{"formula": "AlN(0001) with 75% F coverage relative to the top-layer Al sites", "case": "C atom (bonded to O and 2 C; one of 2 alike) of intact adsorbed acetylacetone (enol), 1.00 nm⁻² coverage", "xc": "r2SCAN ΔSCF on r2SCAN+rVV10 geometries", "remark": "not checked against measurements; the slab has an unscreened polarization field; a bond of the surface opens", "initial-state part of the C 1s shift (relative to C bonded to O and 2 C in gaseous Hacac, C-O 1.25 Å, C-C 1.43 to 1.50 Å) [eV]": 2.12}
{"formula": "amorphous SiO2 with 4.1 Si-CH3 per nm²", "case": "one impact of a neutral 15 eV Ar atom, impinging along the normal, 0.1 Å off the middle of the widest gap between top atoms, lateral distances 1.83 Å to O sitting 1.7 Å below the top and 1.53 Å to O sitting 2.5 Å below the top, 0 K slab, when the force on the projectile peaks", "xc": "r²SCAN", "remark": "not checked against measurements; one trajectory, not a mean; a learned potential made the glass", "P.E. w.r.t. the resting slab and a non-interacting projectile [eV]": 7.21}
{"formula": "bare monoclinic HfO2(-111)", "case": "Si atom (in C3H9OSi; bonded to O and 3 C) of reacted SiMe3(OH) (split into C3H9OSi (on Hf) and H (on O)), coverage 0.76 per nm²", "xc": "r2SCAN+rVV10", "remark": "other products may be lower", "bond distance R(Si–O) [angstrom]": 1.63, "Si-C bond length (min) [angstrom]": 1.86, "longest Si-C bond distance [angstrom]": 1.88, "z coordinate relative to the highest non-hydrogen atom of the slab without adsorbate [angstrom]": 2.0}
{"formula": "an adlayer of atomic H on Al-terminated D023-ZrAl3(110)", "case": "1.47 nm² cell", "xc": "rev-vdW-DF2", "work function Φ at 8.2 nm⁻² [eV]": 4.71, "average QTAIM (Bader) charge per adsorbate at 8.2 nm⁻² [e]": -0.76, "work function Φ at 12.2 nm⁻² [eV]": 4.88, "average QTAIM (Bader) charge per adsorbate at 12.2 nm⁻² [e]": -0.76, "work function Φ at 20.4 nm⁻² [eV]": 4.89, "average QTAIM (Bader) charge per adsorbate at 20.4 nm⁻² [e]": -0.76}
{"formula": "Si2H6(ads) → SiH3SiH2(ads) + H(ads) on Si-terminated tetragonal WSi2(112), CH3-precovered at 4.8 nm⁻²", "case": "1.24 nm² of surface per periodic cell", "xc": "rev-vdW-DF2", "remark": "not checked against measurements; the layer rearranges into a higher form than its reference, and a lower one may exist", "ΔE of reaction with adsorbates at infinite separation [eV]": 0.12}
{"formula": "TiRu", "sg": "Pm-3m, no. 221", "case": "Sc replacing Ti (Sc_Ti), chemical potentials bounded by the elemental phases or spontaneous vacancy formation, competing compounds not considered", "xc": "RPBE on r2SCAN geometries", "remark": "not checked against measurements", "heat of solution of bulk scandium at the Ru-rich limit [eV]": -1.20, "heat of solution of bulk scandium at the Ti-rich limit [eV]": 0.28}
{"formula": "amorphous In-Ga-Zn oxide (In:Ga:Zn = 1:1:2)", "case": "O atom (neighbours Zn at 1.97 Å (which has 4 O), Zn at 1.97 Å (4 O), Ga at 2.00 Å (5 O), Zn at 2.08 Å (4 O); 2.56 Å from the defect) at an O vacancy (charge +2; the missing O was bonded to 4 Zn; nearest metals Zn at 1.9 Å, Zn at 2.2 Å, Zn at 2.4 Å, Zn at 2.7 Å and Zn at 2.9 Å), 1 eV broadening, energy scale calibrated to ZnO's measured peak", "xc": "r2SCAN with a full core hole", "remark": "such values missed their lab check; a learned potential made the glass", "oxygen K-edge XAS onset (0.25 Mb cross-section threshold) [eV]": 531.95, "O K-edge absorption centroid position in the 528–548 eV window [eV]": 538.53, "O K-edge XANES peak energy (peak 1 of 2) [eV]": 534.8, "energy of the 2nd of 2 maxima in the oxygen K-edge X-ray absorption spectrum [eV]": 538.3}
{"formula": "GaN", "case": "In–Zn complex (In_Ga–Zn_Ga), charge 0, spin 1/2, about Cs symmetry, nucleus: Ga with 4 N at 1.93 to 1.96 Å, 1.95 Å from the atom with the most spin, mean of 2 alike", "xc": "r2SCAN on HSE06 geometries", "remark": "the isotropic part lacks core polarization; in a test radical the isotropic part was over 25% off the all-electron value", "isotropic hyperfine parameter a(⁶⁹Ga) [MHz]": -63.4, "axial hyperfine coupling constant b of ⁶⁹Ga (with A∥ = a + 2b) [MHz]": 1.56}
{"formula": "amorphous In-Ga-Zn-O (In:Ga:Zn = 1:1:4)", "case": "O atom (bonded to 3 Zn; to 1 In and 3 Zn without the defect; 3.40 Å from the defect) at an O vacancy with one H 3.6 Å away (charge -1; as H on metal; the missing O was bonded to 2 In and 2 Zn; the metals nearest to the vacant site are In at 1.8 Å, In at 2.1 Å, Zn at 2.3 Å, Zn at 2.4 Å and In at 3.5 Å)", "xc": "HSE06 on r2SCAN geometries", "remark": "such values missed their lab check; a learned potential made the glass; it may ionize in a larger cell; metals trap two of the electrons, and in HSE06 such forms are almost never as stable as charge +1", "¹⁷O quadrupole coupling C_Q (eQV_zz/h) [MHz]": 3.06}
{"formula": "the reaction SiH4* + F* → SiH3* + HF* on Si-terminated IrSi(011) (axes b < a < c) precovered with 5.1 F per nm²", "case": "1.57 nm² cell", "xc": "optB88-vdW//rev-vdW-DF2", "remark": "the same calculation in rev-vdW-DF2 missed its lab check on clean surfaces' barriers; an adsorbed state may be short-lived; it may split as it lands; the surface itself rearranges; the layer rearranges into a higher form than its reference, and a lower one may exist; the barrier may be too high, as the path starts above the reactants' lowest state; DFT didn't follow the whole path", "activation energy relative to the separately adsorbed reactants [eV]": 1.27}
{"formula": "beta-Ga2O3", "sg": "C2/m", "case": "Sr on Ga's site, on the Ga site with 6 O neighbours at a mean 2.00 Å, net spin 2 μB at charge +1 and 1 μB at charge 0, in a metastable form at charge 0", "xc": "r²SCAN", "remark": "the same atoms are lower as another defect; one charge would lose its carrier to a band; the host also self-traps holes; such energies were too low in their lab check", "vertical photoionisation energy for hole release from charge state +1 [eV]": 0.73}
{"formula": "Si0.5Ge0.5(100)-(2×1), with one F on each dimer atom", "case": "etch step (*GeF)(*Si)2SiF + HF(g) → (*Si)2SiF2 + *GeHF (HF breaking the Si-Ge dimer bond), at the Si that starts bonded to F at 1.60, Si at 2.35, Si at 2.36 and Ge at 2.47 Å, whose 2.47 Å bond breaks, 1.22 nm² cell", "xc": "HSE06-D3(BJ)//r2SCAN+rVV10 with a ωB97M-V cluster correction", "remark": "r2SCAN+rVV10 missed its lab check on barriers; one random arrangement of the alloy", "forward barrier from the adsorbed state [eV]": 1.45}